Calculated properties

Q: What does scalar-relativistic CCSD(T) give for the osmium–lead neutral-atom pair in isolation (lowest state found, E(AB) − E(A) − E(B)) (remark: not checked against measurements)?
A: The energy relative to the separated atoms at R = 0.45 Å is 8150.5 eV, the energy relative to the separated atoms at R = 1 Å is 365.7 eV and the energy relative to the separated atoms at R = 1.1 Å is 234.7 eV.

Task: estimate the PBEsol ΔSCF on r2SCAN+rVV10 geometries result for a C atom (in a molecule with no bond to the surface; bonded to H and 2 C; one of 5 alike) of intact adsorbed benzaldehyde on am-SiO2 with a surface concentration of 4.1 Si-CH3 moieties per nm² (at a coverage of 0.69/nm²) (remark: its lab check passed, but had no case like this; one small patch, and a learned potential made the glass; at best metastable, as a reacted form is lower).
Answer: binding energy E_b of the carbon 1s level with respect to the vacuum level of the surface without adsorbates (calibrated to one measured line) 289.70 eV